First-principles data

hybrid DFT (HSE06) gives interstitial H at the interfaces of Si3N4 on both polar surfaces of Al0.25Ga0.75N (2.0 Å into the amorphous Si3N4 from interface 2, the N face, (000-1), of Al0.25Ga0.75N against Si3N4, bonded to 1 N at charge +1, bonded to 1 N at charge -1) (remark: one site in one model; a metastable level; the defect moves or rebonds away from this site; the H stays a proton, with its electrons on the stack's own atoms; this method missed its lab check; includes rebonding) an E_T,vert(0→+1) − E_V(Al0.25Ga0.75N) of 2.18 eV, a structural relaxation energy after vertical charging, q = 0 to q = +1 of 1.41 eV and a ΔQ between the relaxed geometries of charge states +1 and 0 of 3.1 amu^½ Å.